Simulation summary

Calculations on an isolated neutral V–Te atom pair (stationary Te atom bombarded by V at the stated lab energy, classical treatment, repulsive wall only, lowest state found) with scalar-relativistic r2SCAN (remark: not checked against measurements) yield a nuclear stopping cross section at 140 eV of 267 eV Å², a nuclear stopping cross section at 420 eV of 491 eV Å², a nuclear stopping cross section at 1399 eV of 840 eV Å² and a nuclear stopping cross section at 4198 eV of 1300 eV Å².